First-principles data

[ωB97M-V//ωB97X-D3(BJ)] the reactant complex of the gas-phase oxidative addition Ru(PF3)4 + HCl → RuHCl(PF3)4, singlet (remark: not checked against measurements): ΔH_298 with respect to the isolated reactants = -50.9 kJ/mol
[r2SCAN-D4//ωB97X-D3(BJ)] initial complex formed between GaF₃ and PH₃ in the gas phase before protolytic cleavage to Ga(PH₂)F₂ and HF, singlet (remark: not checked against measurements): ΔH_298 with respect to the isolated reactants = -93.5 kJ/mol
[PW6B95-D3(BJ)//ωB97X-D3(BJ)] intermediate of the gas-phase ligand exchange Ru(acac)2(CO)2 + AlH3 → RuH(acac)(CO)2 + AlH2(acac), singlet, with both the old and the new bonds; acac: acetylacetonate (remark: not checked against measurements): ΔH_298 with respect to the isolated reactants = -169.1 kJ/mol
[PBE0-D3(BJ)//ωB97X-D3(BJ)] initial complex of MoH₂(O)Cl₂ with BH₃ on the gas-phase ligand-exchange pathway to MoH₃(O)Cl + BH₂Cl, singlet (remark: not checked against measurements): ΔH_298 with respect to the isolated reactants = -79.3 kJ/mol
[PBE0-D3(BJ)//ωB97X-D3(BJ)] pre-reactive complex in the gas-phase reaction of Ga(C₂H₅)₃ with CH₃C(O)OH forming Ga(CH₃C(O)O)(C₂H₅)₂ and C₂H₆, singlet (remark: not checked against measurements): ΔH_298 with respect to the isolated reactants = -56.2 kJ/mol
[ωB97M-V//ωB97X-D3(BJ)] product complex of the gas-phase reaction CoCp(CO)2 + SiF(OSiH3)3 → CoF(CO)2 + Si(OSiH3)3(cyclo[CHCHCHCHCH]), singlet; second reactant: a molecular model of a fluoride; surface modeled: silica (remark: not checked against measurements): ΔH_298 with respect to the isolated reactants = 166.2 kJ/mol
[ωB97M-V//ωB97X-D3(BJ)] pre-reactive complex for the silylation reaction InF₃ + SiH₂Cl₂ → In(SiHCl₂)F₂ + HF in the gas phase, singlet (remark: not checked against measurements): ΔH_298 with respect to the isolated reactants = -60.7 kJ/mol
[PBE0-D3(BJ)//ωB97X-D3(BJ)] an intermediate of the gas-phase ligand exchange Mo(CH2CHCH2)4 + AlH3 → MoH(CH2CHCH2)3 + AlH2(CH2CHCH2), singlet, with both the old and the new bonds (remark: not checked against measurements): ΔH_298 with respect to the isolated reactants = -80.7 kJ/mol
[r2SCAN-D4//ωB97X-D3(BJ)] the reactant complex of the gas-phase ligand exchange Ni(acac)2 + AlH(CH3)2 → NiH(acac) + Al(acac)(CH3)2, triplet; acac: acetylacetonate (remark: not checked against measurements; a ground state's spin is unsure): ΔH_298 with respect to the isolated reactants = -123.1 kJ/mol
[PBE0-D3(BJ)//ωB97X-D3(BJ)] product complex of the vapor-phase ligand exchange Cu(C5H7O2)2 + BCl₃ → Cu(C5H7O2)Cl + BCl₂OC(CH₃)(CHC(CH₃)(O)), doublet; acac: acetylacetonate (remark: not checked against measurements): ΔH_298 with respect to the isolated reactants = -133.1 kJ/mol
[r2SCAN-D4//ωB97X-D3(BJ)] an intermediate of the gas-phase ligand exchange Hf(CH3O)4 + AlCl3 → Hf(CH3O)3Cl + Al(CH3O)Cl2, singlet, with both the old and the new bonds (remark: not checked against measurements): ΔH_298 with respect to the isolated reactants = -195.6 kJ/mol
[PBE0-D3(BJ)//ωB97X-D3(BJ)] product complex of the gas-phase protolysis TaH2(NH2)Cp2 + NH3 → TaH(NH2)2Cp2 + H2, singlet (remark: not checked against measurements): ΔH_298 with respect to the isolated reactants = 19.7 kJ/mol
[r2SCAN-D4//ωB97X-D3(BJ)] the product complex of the gas-phase ligand exchange Ru(acac)3 + BH3 → RuH(acac)2 + BH2OC(CH3)(CHC(CH3)(O)), doublet; acac: acetylacetonate (remark: not checked against measurements): ΔH_298 with respect to the isolated reactants = -108.3 kJ/mol
[ωB97M-V//ωB97X-D3(BJ)] intermediate complex in the gas-phase oxidative addition reaction of CoCl₂ with N₂H₄ yielding Co(NH₂)₂Cl₂, quartet, with both the old and the new bonds (remark: not checked against measurements): ΔH_298 with respect to the isolated reactants = -116.2 kJ/mol
[ωB97M-V//ωB97X-D3(BJ)] reactant complex of the gas-phase protolysis Ir(Me-amd)(CO)2 + HI → IrI(CO)2 + HMe-amd, singlet; HMe-amd: N,N'-dimethylacetamidine, Me-amd: N,N'-dimethylacetamidinate (remark: not checked against measurements): ΔH_298 with respect to the isolated reactants = -34.8 kJ/mol
[ωB97M-V//ωB97X-D3(BJ)] intermediate formed when MoH(O)₂Cl undergoes gas-phase ligand exchange with BH₃ to yield MoH₂(O)₂ and BH₂Cl, singlet, whose only reacting bonds are the old Mo-Cl and the new Mo-H, off the path (remark: not checked against measurements): ΔH_298 with respect to the isolated reactants = -157.8 kJ/mol